## α-quartz silica, nearest-neighbor N_O–As_Si pair, q = 0
r2SCAN results
remark: such values missed their lab check
initial-state O 1s binding-energy shift from the perfect crystal (one atom 3.2 Å from the defect's centre): 0.09 eV
initial-state O 1s binding-energy shift from the perfect crystal (one atom 3.3 Å from the defect's centre): -0.27 eV
initial-state O 1s binding-energy shift from the perfect crystal (one atom 3.4 Å from the defect's centre): -0.30 eV
initial-state Si 2p binding-energy shift from the perfect crystal (one atom 3.5 Å from the defect's centre): 0.23 eV
initial-state Si 2p binding-energy shift from the perfect crystal (one atom 3.6 Å from the defect's centre): 0.26 eV
initial-state O 1s binding-energy shift from the perfect crystal (one atom 3.7 Å from the defect's centre): -0.11 eV

## α-Al2O3 in R-3c, F on O's site next to interstitial H, charge -2
r2SCAN results
remark: such values missed their lab check
initial-state O 1s binding-energy shift from the perfect crystal (one atom 2.4 Å from the defect's centre, the lower in value of 2 sorts there): -1.02 eV
initial-state O 1s binding-energy shift from the perfect crystal (one atom 2.4 Å from the defect's centre, the higher in value of 2 sorts there): -0.80 eV
initial-state O 1s binding-energy shift from the perfect crystal (one atom 2.7 Å from the defect's centre): -1.20 eV
initial-state O 1s binding-energy shift from the perfect crystal (one atom 2.8 Å from the defect's centre, the lower in value of 2 sorts there): -1.08 eV
initial-state O 1s binding-energy shift from the perfect crystal (one atom 2.8 Å from the defect's centre, the higher in value of 2 sorts there): -0.71 eV
initial-state O 1s binding-energy shift from the perfect crystal (one atom 2.9 Å from the defect's centre): -1.69 eV

## monoclinic hafnium oxide, B_i defect, q = -1
r2SCAN results
remark: such values missed their lab check
initial-state O 1s binding-energy shift from the perfect crystal (one atom 2.9 Å from the defect's centre, the higher in value of 2 sorts there): -0.20 eV
initial-state O 1s binding-energy shift from the perfect crystal (one atom 3.0 Å from the defect's centre, the lower in value of 2 sorts there): -0.20 eV
initial-state O 1s binding-energy shift from the perfect crystal (one atom 3.0 Å from the defect's centre, the higher in value of 2 sorts there): -0.05 eV
initial-state O 1s binding-energy shift from the perfect crystal (one atom 3.2 Å from the defect's centre): -0.16 eV
initial-state O 1s binding-energy shift from the perfect crystal (one atom 4.4 Å from the defect's centre): -0.37 eV

## IGZO in P2/m, nearest-neighbor O_i–Mg_Zn pair, +2 charge state, Ga and Zn arranged in ordered rows
r2SCAN results
remark: such values missed their lab check
initial-state O 1s binding-energy shift from the perfect crystal (one atom 1.2 Å from the defect's centre): 5.48 eV
initial-state O 1s binding-energy shift from the perfect crystal (one atom 1.3 Å from the defect's centre, the lower in value of 2 sorts there): 3.17 eV
initial-state O 1s binding-energy shift from the perfect crystal (one atom 1.3 Å from the defect's centre, the higher in value of 2 sorts there): 3.51 eV
initial-state O 1s binding-energy shift from the perfect crystal (one atom 2.3 Å from the defect's centre): 0.36 eV
initial-state O 1s binding-energy shift from the perfect crystal (one atom 2.7 Å from the defect's centre): 0.34 eV
initial-state O 1s binding-energy shift from the perfect crystal (one atom 2.9 Å from the defect's centre): 0.98 eV

## HZO in Pc, nearest-neighbor Va_Zr–W_Hf pair, polar orthorhombic phase, alternating Hf/Zr (001) layers, charge state -2
r2SCAN results
remark: such values missed their lab check
initial-state O 1s binding-energy shift from the perfect crystal (one atom 0.9 Å from the defect's centre): 0.86 eV
initial-state O 1s binding-energy shift from the perfect crystal (one atom 2.1 Å from the defect's centre): -0.86 eV
initial-state O 1s binding-energy shift from the perfect crystal (one atom 2.2 Å from the defect's centre): 1.11 eV
initial-state O 1s binding-energy shift from the perfect crystal (one atom 2.6 Å from the defect's centre): 0.39 eV
initial-state O 1s binding-energy shift from the perfect crystal (one atom 2.7 Å from the defect's centre): 0.44 eV
initial-state O 1s binding-energy shift from the perfect crystal (one atom 2.9 Å from the defect's centre): -0.79 eV

## m-zirconia, nearest-neighbor F_O–Al_Zr pair, q = 0, 3-fold coordinated O site, host O–Zr bond lengths 2.05–2.16 Å
r2SCAN results
remark: such values missed their lab check
initial-state O 1s binding-energy shift from the perfect crystal (one atom 2.0 Å from the defect's centre): -0.16 eV
initial-state O 1s binding-energy shift from the perfect crystal (one atom 2.1 Å from the defect's centre): -0.25 eV
initial-state O 1s binding-energy shift from the perfect crystal (one atom 2.3 Å from the defect's centre): -0.30 eV
initial-state O 1s binding-energy shift from the perfect crystal (one atom 2.5 Å from the defect's centre, the lower in value of 2 sorts there): -0.53 eV
initial-state O 1s binding-energy shift from the perfect crystal (one atom 2.5 Å from the defect's centre, the higher in value of 2 sorts there): -0.25 eV
initial-state O 1s binding-energy shift from the perfect crystal (one atom 3.0 Å from the defect's centre): -0.01 eV